Simulation summary

Within r²SCAN+D3(BJ)-ATM, Sb substituting for Se (next to 1 Si and 1 Sn) in SnGe2SiSe8 (P2) (1 in 16) is found to have a substitution energy of 1.61 eV.
Co substituting for Au in L12 AuCu3 (Pm-3m) (1 in 8) was studied in r2SCAN, where its substitution energy equals 0.70 eV.